second transition state in the aqueous cleavage of the Si-H bond of Si(OSiH3)3-H (a cluster model of silicon's native oxide) by HF, 3 further explicit waters, etchant at 1 mol/L, associative path; at this point: Si-H breaks and 2 H transfers / B3LYP-D4/C-PCM / r(Si–H_leaving) 1.747 angstrom / imaginary-mode frequency νi (magnitude) 895 cm-1
gas-phase oxidative addition CoCp(CO) + SiH4 → CoH(SiH3)Cp(CO) / ωB97X-D3(BJ) / Si···H distance for the cleaved bond in the product 2.09 angstrom / Mayer's bond order for the ruptured silicon-hydrogen bond in the reaction product 0.18 / product Co-Si bond length (bond formed by the reaction) 2.21 angstrom / Co–Si Mayer bond order in the product (new bond) 0.76 / product Co-H bond length (bond formed by the reaction) 1.46 angstrom / Co–H Mayer bond order in the product (new bond) 0.69
gaseous Si2H5⁻, singlet, anion of: disilanyl radical / ωB97X-D3(BJ) / Si–H distance (center to ligand) 1.534 angstrom / Si–Si interatomic distance 2.346 angstrom / H-Si-H angle (at the central atom) 95 degrees / H-Si-Si angle (at the central atom) 93 degrees
gaseous SiH2Br⁻, singlet, anion of: bromosilyl radical / ωB97X-D3(BJ) / Si–H distance (center to ligand) 1.532 angstrom / distance between Si and Br 2.420 angstrom / bromine–silicon–hydrogen angle 94 degrees / H-Si-H bond angle 93 degrees
second transition state in the aqueous cleavage of the Si-H bond of SiH-H on an edge of a ten-atom cage cut from silicon and capped with H, as on a (100) face (a cluster model of silicon) by HF, 3 further explicit waters, etchant at 1 mol/L, associative path; at this point: Si-H breaks and H transfer / B3LYP-D4/C-PCM / r(Si–H_leaving) 1.758 angstrom / imaginary-mode frequency νi (magnitude) 864 cm-1
second transition state in the aqueous cleavage of the Si-H bond of Si(OH)-H on an edge of a ten-atom cage cut from silicon and capped with H, as on a (100) face (a cluster model of silicon) by F⁻, 3 further explicit waters, etchant at 1 mol/L, associative path; at this point: Si-H breaks and 2 H transfers / B3LYP-D4/C-PCM / r(Si–H_leaving) 2.056 angstrom / imaginary-mode frequency νi (magnitude) 859 cm-1
gaseous SiHEt3 / PBE0-D3(BJ) / coordination bond length Si-H, central atom to ligand 1.497 angstrom / coordination bond length Si-C, central atom to ligand 1.881 angstrom / central Si atomic charge from intrinsic atomic orbitals 0.98 e / net Bader charge on the Si center 2.78 e
gaseous SiH3(SMe)⁺, doublet, cation of: (methanethiolato)silane / ωB97X-D3(BJ) / Si–H distance (center to ligand) 1.468 angstrom / distance between Si and S 2.242 angstrom / smallest hydrogen–silicon–hydrogen angle 115 degrees / largest ∠H–Si–H 116 degrees / smallest H–Si–S bond angle 101 degrees / maximum H–Si–S valence angle 103 degrees
gaseous SiH3(NSi2H6), name: trisilylamine (TSA) / ωB97X-D3(BJ) / Si–H distance (center to ligand) 1.487 angstrom / Si–N distance (center to ligand) 1.729 angstrom / smallest H-Si-H angle (at the central atom) 108 degrees / largest H-Si-H angle (at the central atom) 109 degrees / smallest H-Si-N angle (at the central atom) 107 degrees / largest H-Si-N angle (at the central atom) 111 degrees
gaseous SiH2(NsBu2)⁻, singlet, anion of: (di-sec-butylamido)dihydridosilicon / ωB97X-D3(BJ) / Si–H distance (center to ligand) 1.546 angstrom / distance between Si and N 1.820 angstrom / H-Si-H bond angle 93 degrees / smallest H–Si–N bond angle 99 degrees / maximum H–Si–N valence angle 101 degrees
the transition state of the gas-phase ligand exchange AlH(CH3)2 + SiH2Cl2 → Al(CH3)2Cl + SiH3Cl, singlet path / ωB97X-D3(BJ) / forming Si–H bond length 1.63 angstrom / forming-bond Si-H Mayer BO 0.55
the transition state of the gas-phase oxidative addition Pt(CH3)2(cod) + SiH4 → PtH(SiH3)(CH3)2(cod), singlet path; cod: 1,5-cyclooctadiene / ωB97X-D3(BJ) / breaking Si–H bond length 1.56 angstrom / Mayer bond index of the breaking Si···H bond 0.72 / forming Pt–Si bond length 2.68 angstrom / forming-bond Pt-Si Mayer BO 0.33 / forming Pt–H bond length 1.84 angstrom / forming-bond Pt-H Mayer BO 0.24
first transition state in the aqueous cleavage of the Si-H bond of Si(AsH2)(SiH3)(OH)-H (a cluster model of silicon with arsenic) by water, 3 further explicit waters, in pure water, associative path; at this point: Si-O forms and 2 H transfers / B3LYP-D4/C-PCM / r(Si–H_leaving) 1.560 angstrom / imaginary-mode frequency νi (magnitude) 356 cm-1 / forming Si–O bond distance 1.816 angstrom / angle between the incoming and leaving groups at the reaction center 171 degrees
first transition state in the aqueous oxidation of the Si-H bond of Si(OH)2F-H by H2O2, 3 further explicit waters, etchant at 1 mol/L, multistep oxidation; at this point: Si-O forms and 2 H transfers / B3LYP-D4/C-PCM / r(Si–H_leaving) 1.480 angstrom / imaginary-mode frequency νi (magnitude) 48 cm-1 / forming Si–O bond distance 1.837 angstrom / angle between the incoming and leaving groups at the reaction center 90 degrees
pre-reactive complex for the oxidative addition reaction Rh(CH₂CHCH₂)(CO) + SiH₂Cl₂ → RhH(CH₂CHCH₂)(SiHCl₂)(CO) in the gas phase, multiplicity: singlet / ωB97X-D3(BJ) / r_Si–H (bond cleaved in the reaction) 1.47 angstrom / MBO of the Si–H bond that breaks in the reaction 0.95 / Rh–Si separation for the bond created by the reaction 2.28 angstrom / Mayer bond order of the Rh–Si bond formed in the reaction 0.88 / Rh–H separation for the bond created by the reaction 3.16 angstrom / Mayer bond order of the Rh–H bond formed in the reaction 0.00
SiH(SiH₃)₂-H in water, starting structure, before any attack on the bond at the dash / B3LYP-D4/C-PCM / r(Si–H_leaving) 1.489 angstrom
silyl-transfer reaction SiH₂Cl₂ + SiHCl₃ → SiHCl₂SiCl₃ + H₂ in the gas phase / ωB97X-D3(BJ) / d(Si-H) for the reacting bond of reactant 1 1.47 angstrom / Si-H Mayer BO (reacting bond, reactant 1) 0.94 / Hirshfeld stockholder charge of the first reactant's silicon atom 0.35 e / H–Si interatomic distance for the bond undergoing reaction in the second reactant 1.47 angstrom / Mayer bond order of the second reactant's reacting hydrogen–silicon bond 0.94
second transition state in the aqueous oxidation of the Si-H bond of SiH(SiH3)2-H (a cluster model of silicon) by ClO⁻, 3 further explicit waters, etchant at 1 mol/L, multistep oxidation; at this point: H-O forms, Si-H breaks and O-Cl breaks / B3LYP-D4/C-PCM / r(Si–H_leaving) 1.570 angstrom / imaginary-mode frequency νi (magnitude) 462 cm-1
the gas-phase oxidative addition Ir(Me-amd)(CO)2 + SiH4 → IrH(Me-amd)(SiH3)(CO)2, Me-amd: N,N'-dimethylacetamidinate / ωB97X-D3(BJ) / Si···H distance for the cleaved bond in the product 2.67 angstrom / Mayer's bond order for the ruptured silicon-hydrogen bond in the reaction product 0.07 / product Ir-Si bond length (bond formed by the reaction) 2.37 angstrom / Ir–Si Mayer bond order in the product (new bond) 0.90 / product Ir-H bond length (bond formed by the reaction) 1.62 angstrom / Ir–H Mayer bond order in the product (new bond) 0.82
the first transition state in the aqueous oxidation of the Si-H bond of SiH(SiH3)2-H (a cluster model of silicon) by H2O2 with NH3, 3 further explicit waters, etchant at 1 mol/L, its parts already together, multistep oxidation; at this point: Si-O forms / B3LYP-D4/C-PCM / r(Si–H_leaving) 1.487 angstrom / imaginary-mode frequency νi (magnitude) 75 cm-1 / forming Si–O bond distance 2.225 angstrom / angle between the incoming and leaving groups at the reaction center 82 degrees
intermediate in the aqueous oxidation of the Si-H bond of Si(OH)F2-H by H2O2, 3 further explicit waters, etchant at 1 mol/L, multistep oxidation; at this point: adduct / B3LYP-D4/C-PCM / r(Si–H_leaving) 1.479 angstrom
abstraction saddle point of the gas-phase reaction SiH₂I₂ + CH₃ → SiHI₂ + CH₄, doublet reaction channel / ωB97X-D3(BJ) / breaking Si–H bond length 1.57 angstrom / Mayer bond index of the breaking Si···H bond 0.75 / forming C–H bond length 1.64 angstrom / forming-bond C-H Mayer BO 0.26
intermediate in the aqueous cleavage of the Si-H bond of SiH3-H by HF2⁻, 3 further explicit waters, etchant at 1 mol/L, associative path; at this point: adduct / B3LYP-D4/C-PCM / r(Si–H_leaving) 1.573 angstrom / internuclear separation R(Si–F) of the new bond 1.901 angstrom / ∠(new ligand–central atom–leaving group) 178 degrees
the product complex of the gas-phase ligand exchange SiH(N(CH3)2)3 + Al(CH3)3 → Si(CH3)(N(CH3)2)3 + AlH(CH3)2, singlet / ωB97X-D3(BJ) / r_Si–H (bond cleaved in the reaction) 3.33 angstrom / MBO of the Si–H bond that breaks in the reaction 0.03 / r_Al–C (bond cleaved in the reaction) 3.45 angstrom / MBO of the Al–C bond that breaks in the reaction 0.02 / Si–C separation for the bond created by the reaction 1.86 angstrom / Mayer bond order of the Si–C bond formed in the reaction 1.25